optB88-vdW//rev-vdW-DF2 run on reaction Ru(tmm)(CO)3* → Ru(CO)3* + tmm* on Ru(0001) precovered with 1.9 tmm per nm², 1.59 nm² cell, tmm: trimethylenemethane (remark: the same calculation in rev-vdW-DF2 missed its lab check on clean surfaces' barriers; DFT didn't follow the whole path; the clean surface's value is doubtful; it binds differently on the clean surface) finished: change in transition-state energy from the clean surface, with both energies relative to the gas = 0.95 eV
optB88-vdW on rev-vdW-DF2 geometries run on bare W(110), ordered monolayer of the phosphonic acid C12H27O3P (R-PO(OH)2 → RPO3* + H2, R = dodecyl) (remark: not checked against measurements; a small difference, which magnifies errors) finished: differential reaction energy per molecule from 3.54 to 4.04 molecules/nm² (negative = favorable) = -5.3 eV, differential reaction energy per molecule from 4.04 to 4.72 molecules/nm² (negative = favorable) = -5.2 eV
r²SCAN on HSE06 geometries run on wurtzite ZnO, N_O defect, +2 charge state, S = 1/2, symmetry close to Cs (remark: this charge is never the stable one) finished: spin population summed over all N atoms = 0.49 electrons, spin population summed over all O atoms = 0.41 electrons, spin population summed over all Zn atoms = 0.10 electrons
r²SCAN run on AlN [P63mc], interstitial Li at the I2 stacking fault on (0001), charge +1 (remark: not checked against measurements) finished: minimum segregation energy over sites in the planar fault, for the side of the polar fault on which the defect has the lower energy, negative if bound to the fault = -0.235 eV
GGA-PBEsol run on diffusion of the pair of substitutional Al and a vacancy on Ti sites in bulk rock-salt TiN (remark: not checked against measurements) finished: E_m = 3.94 eV
r²SCAN run on GaN [P63mc], P_N at the (0001) I2 stacking fault, q = 0 (remark: not checked against measurements) finished: segregation energy at the site closest to the fault plane (negative = bound) = -0.094 eV, Δγ per 1% of sites (dilute random solution estimate) = -2.5 mJ/m²
transition-state theory with Eckart tunneling on r²SCAN-D4//ωB97X-D3(BJ) run on exchange reaction SiHCl3(g) + BCl3(g) → SiCl4(g) + BHCl2(g) (remark: not checked against measurements) finished: log10 rate constant (cm3 molecule-1 s-1, 100 °C, high-P limit) = -30.1, log10 rate constant (cm3 molecule-1 s-1, 200 °C, high-P limit) = -26.8, log10 rate constant (cm3 molecule-1 s-1, 300 °C, high-P limit) = -24.6, log10 rate constant (cm3 molecule-1 s-1, 400 °C, high-P limit) = -23.1
r²SCAN run on Ag [Fm-3m], H_i defect, competing low-energy geometry, H–Ag coordination number 4, d(H–nearest ideal Ag site) = 1.78 Å finished: nearest H–Ag separation = 1.87 angstrom